According to SevenNet-l3i5 (machine-learned potential), Mg2HgZnTe4 [Pm] has an atomic volume of 33.9 A^3/atom.
At the DFT-PBEsol level, orthorhombic CaLaCo₂Si₄ [Amm2] shows an atomic volume of 16.9 A^3/atom.
According to DFT-PBEsol, rhombohedral In₇P₂AsSb₄ [R3m] has an atomic volume of 31.0 A^3/atom.
At the r²SCAN+rVV10 level, hexagonal krypton [P6₃/mmc] shows an atomic volume of 43.0 A^3/atom.